| crystal | symmetry | case | functional | remark | result |
|---|---|---|---|---|---|
| Ga2 P4 Sr3 | C2/c | Ge_Ga defect, 1/8 substitution | PET-OMat-S (machine-learned potential) | - | substitutional energy 0.9 eV |
| Li1 Se2 Tl1 Zn1 | P3m1 | S_Se defect (next to 1 Li and 3 Zn), 1/12 substitution | r2SCAN+rVV10 | - | computed widest DOS gap near the Fermi level EF 1.136 eV; computed energy of the lowest unoccupied state relative to the highest occupied state 1.136 eV |
| Sc3AsSe2 | C2/m | - | r²SCAN | - | density of states N(E) averaged over approximately EF ± 0.4 eV 0.488 states/eV per atom; Voigt–Reuss–Hill shear modulus 53.06 GPa; Young's modulus (Voigt–Reuss–Hill average) 132.2 GPa; Hill-averaged Poisson ratio 0.246; speed of sound (longitudinal, polycrystalline) 5.626 km s⁻¹; isotropic aggregate VS 3.266 km s⁻¹ |
| Fe1 Ni9 Zr2 | P4/mmm | neutral Va_Ni defect (site 1 of 4), 48-atom cell, μi = μi(pure element) | r²SCAN | - | defect formation enthalpy ΔHf 1.9 eV |
| Cd5 Hg7 S10 Se2 | Pm | - | r²SCAN | doubtful | E_f -0.4 eV/atom |
| Al1 Ga1 Sc1 | - | film, in (001) orientation,, ≈8-Å-thick layer with the outermost Ga substituted by Cd, indices in the ordered crystal's lattice basis | LDA | - | E_vac − EF 3.4 eV |
| ScPoBr | Pmmn | sheet, 2 layers | r2SCAN+D3(BJ)-ATM | - | electron affinity 4.4 eV |
| As3 Sc4 Se1 | Cmmm | neutral Va_As defect (site 1 of 2), 32-atom cell, μi = μi(pure element) | SG4 | doubtful: it includes the strain energy of another functional's geometry | defect formation enthalpy ΔHf 3.4 eV |
| Be4HfZr | C2/m | - | HSE06 | - | mean atomic volume 13 A^3/atom |
| 4H-SnS2 | P63mc | Bi substituting for S (site 2 of 2), 1 in 16 | PBEsol+D3(BJ) | doubtful: it includes the strain energy of another functional's geometry | substitutional energy 2.0 eV |
| Ag1 Al3 Ba2 Zn4 | P-4m2 | neutral Va_Ag defect, 40-atom cell, μi = μi(pure element) | PET-MAD-S 1.6 (machine-learned potential) | - | defect formation enthalpy ΔHf 0.8 eV |
| Au3 Ba2 Ga4 Ge1 | P-4m2 | neutral Va_Au defect (4-fold site), 30 atoms per supercell | PBEsol | - | density of states N(E) averaged over approximately EF ± 0.4 eV 0.469 states/eV per atom |
| Pd2 Pt3 Zn4 | P-3m1 | (11-20) facet, 6.4 Å thick | OFR2 | - | E_vac − EF 4.9 eV |
| Be1 S1 Te2 Zn2 | P6_3mc | (10-10) facet, 10.4 Å thick | HSE06 | - | surface formation energy 0.2 J/m^2 |
| Pt5 Ti4 Zn1 | P4/mmm | (110) facet, 7.9 Å thick | r²SCAN | - | E_vac − EF 4.3 eV |
| CdZn6S7 | C2 | Sb substituting for Zn (site 3 of 3), 1 in 12 | vdW-DF-cx | doubtful | M_tot per cell 0.500 μB; largest on-site spin moment 0.272 μB |
| Pt4 Ru1 | I4/m | neutral H_i defect, 30 atoms per supercell | r2SCAN+SOC | - | density of states N(E) averaged over approximately EF ± 0.4 eV 1.200 states/eV per atom |
| Ge1 Se4 Sn1 | P2/m | free-standing 2D crystal, 1L nanosheet | r2SCAN+D3(BJ) | - | mean nearest-neighbour (NN) spacing 2.597 Å; thickness t measured between outermost atomic centres 3.104 Å; lattice constant a 3.707 Å; lattice parameter b 6.435 Å |
| I1 N3 Rb2 | P4/mbm | (100) facet, 15.5 Å thick | HSE06 | - | computed direct band gap 4.914 eV |
| tetragonal copper cadmium germanium selenide | - | Re_Cu defect, 1/8 substitution | r²SCAN | - | lattice constant a 5.791 Å; c-axis length 11.28 Å; average nearest-neighbor distance at the 4-coordinate dopant site 2.376 Å; volume change per atom 2.395 % |
| BaFeCoP2 | I-4m2 | (100) surface, 7.4 Å film | r²SCAN | doubtful | E_vac − EF 3.6 eV |
| Pt2PdTe6 | P-31m | (10-10) surface, 12.1 Å film | HSE12s | - | density of states N(E) averaged over approximately EF ± 0.2 eV 0.380 states/eV per atom |
| MgFe6Ge6 | P6/mmm | neutral Fe-on-Ge antisite (site 2 of 3), 39-atom cell, from the pure elements | PBEsol | - | defect formation enthalpy ΔHf 1.0 eV |
| orthorhombic ruthenium diboride | - | Mg_Ru defect, 1/8 substitution | HSE06 | doubtful: it includes the strain energy of another functional's geometry | substitutional energy 3.1 eV |